compound, space group, theory, result
TiNa6I8, R-3m, r2SCAN with spin–orbit coupling, μ_orb of Ti (spins ∥ c) 0.017 μB
InMn4Hf, F-43m, r2SCAN with spin–orbit coupling, μ_orb of Mn (spins ∥ c) 0.005 μB; orbital magnetic moment of manganese with spins along the a axis 0.008 μB
1T-vanadium disulfide, -, r2SCAN with spin–orbit coupling, μ_orb of S (spins ∥ c) 0.002 μB; m_orb(S) for M ∥ b 0.002 μB
Zn4Ni5Mn, P4/mmm, r2SCAN with spin–orbit coupling, μ_orb of Mn (spins ∥ c) 0.015 μB; orbital magnetic moment of manganese with spins along the a axis 0.014 μB
Al2Ir3Mn, P4/mmm, r2SCAN with spin–orbit coupling, μ_orb of Mn (spins ∥ c) 0.048 μB; orbital magnetic moment of manganese with spins along the a axis 0.050 μB
MnMoB2, Amm2, r2SCAN with spin–orbit coupling, orbital magnetic moment of manganese with spins along the a axis 0.031 μB; μ_orb of Mn (spins ∥ c) 0.022 μB
Co3Ti2Ge, P63/mmc, r2SCAN with spin–orbit coupling, μ_orb of Ti (spins ∥ c) -0.007 μB; μ_orb of Co (spins ∥ c) 0.029 μB; orbital magnetic moment of titanium with spins along the a axis -0.012 μB; orbital magnetic moment of cobalt with spins along the a axis 0.031 μB
Co17Y2H3, R-3m, r2SCAN with spin–orbit coupling, μ_orb of Y (spins ∥ c) -0.019 μB; orbital magnetic moment of yttrium with spins along the a axis -0.018 μB
CaIr2O6, P-31m, r2SCAN with spin–orbit coupling, orbital magnetic moment of oxygen with spins along [120] 0.023 μB; m_orb(Ir) for M ∥ [0.60 0 1] 0.075 μB; m_orb(O) for M ∥ [0.60 0 1] 0.027 μB
CuNi8Co4, C2/m, r2SCAN with spin–orbit coupling, m_orb(Cu) for M ∥ b 0.002 μB; m_orb(Cu) for M ∥ [0.59 0 1] 0.002 μB
MnCrHf, Imma, r2SCAN with spin–orbit coupling, orbital magnetic moment of hafnium with spins along the a axis 0.011 μB; orbital magnetic moment of manganese with spins along the a axis -0.006 μB; μ_orb of Hf (spins ∥ c) -0.003 μB; μ_orb of Mn (spins ∥ c) -0.005 μB
Al5RhCr, P4/mmm, r2SCAN with spin–orbit coupling, μ_orb of Cr (spins ∥ c) -0.003 μB; orbital magnetic moment of chromium with spins along the a axis -0.009 μB
FeSr3N3, Cmcm, r2SCAN with spin–orbit coupling, m_orb(Fe) for M ∥ [0 1 0.09] 0.029 μB
RhNiCrMo, Pmmm, r2SCAN with spin–orbit coupling, m_orb(Mo) for M ∥ b -0.003 μB; m_orb(Cr) for M ∥ b 0.001 μB; orbital magnetic moment of molybdenum with spins along the a axis -0.010 μB; orbital magnetic moment of chromium with spins along the a axis -0.009 μB
RhNiFe4, C2/m, r2SCAN with spin–orbit coupling, m_orb(Ni) for M ∥ [0.35 0 1] 0.059 μB; m_orb(Rh) for M ∥ [0.35 0 1] 0.058 μB; m_orb(Ni) for M ∥ [1 0 −0.57] 0.060 μB; m_orb(Rh) for M ∥ [1 0 −0.57] 0.055 μB
RuMnV4, Cmmm, r2SCAN with spin–orbit coupling, m_orb(Mn) for M ∥ b 0.014 μB; m_orb(Ru) for M ∥ b 0.015 μB; orbital magnetic moment of manganese with spins along the a axis 0.010 μB; orbital magnetic moment of ruthenium with spins along the a axis 0.015 μB